DFT results

CsVOF₃ (Pbam) by r2SCAN => density 4.14 g cm⁻³, formation energy ΔEcp relative to the most competing phases 0 meV per atom, E_coh 4.90 eV/atom
CuZn₂AlSe₄ (Pmn2₁) by r2SCAN => density 5.02 g cm⁻³, formation energy ΔEcp relative to the most competing phases 5 meV per atom, E_coh 3.36 eV/atom
AgBiBr4 (P2/m) by r²SCAN+rVV10 => V/N 31.0 Å^3/atom
YInSe₂ (R3̄m) by HSE06 => calculated direct band gap 2.06 eV, calculated Eg^SOC 1.15 eV
Sr₂PtH₆ (Cmce) by HSE06 => calculated Eg 2.05 eV
MnCo (P4/mmm), double counting: fixed, bands: pbesol, kelvin: 600 by PBEsol+DMFT at 600 K with a fixed double counting, paramagnetic => gap in the paramagnetic DMFT spectral function 0.0 eV, correlation-induced mass enhancement calculated with DMFT 2.39, γ per formula unit (DMFT) 22.0 mJ/(mol K²), maximum persistent local magnetic moment along one axis in the paramagnetic state (DMFT) 1.24 Bohr magnetons, largest equal-time local moment along one axis in DMFT 2.37 Bohr magnetons
chalcopyrite CuAlSe₂(102) slab by r2SCAN => surface formation energy 0.53 J m-2
AgHg₂AlSe₄ (I4̄2m) by HSE06 => calculated direct band gap 0.99 eV
α-AlF3 (R-3c) by r2SCAN => net magnetization 0.00 Bohr magnetons per atom
LiMgSbO₄ (Imma) by HSE06 => calculated Eg 4.47 eV
V₃MoO₆ (R3) by HSE06 => calculated Eg 1.54 eV
CdZnMnTe₃ (Imm2) by r²SCAN+rVV10 => V/N 31.1 Å^3/atom
Sr₂Mn(PO₄)(P₂O₇) (P2₁/c) by r²SCAN+U => density 3.85 g cm⁻³, formation energy ΔEcp relative to the most competing phases -7 meV per atom
popovite (Cu₅O₂(AsO₄)₂) by r2SCAN => modulus of rigidity 43 GPa, Young's modulus 113 GPa
Ba₂OBr₂(100) slab (Ibam) by r2SCAN => surface formation energy 0.34 J m-2
LaAgTa2O7 (I-4m2), (001) surface by r2SCAN => surface formation energy 0.49 J m-2